PBEsol+DMFT gives a neutral P vacancy (9-fold site) in MgMn6P4 (P-6m2, No. 187) (33-atom supercell) a maximum dynamically screened moment of a d shell in the paramagnetic state of 2.369 μB and a largest equal-time local magnetic moment of any d shell of 2.870 μB. r2SCAN+D3(BJ) gives Sb substituting for Se (next to 1 Hf and 2 Ta) in TiHf2TaSe8 (C2/m) (1 in 24) a substitution energy E_sub of 1.9 eV.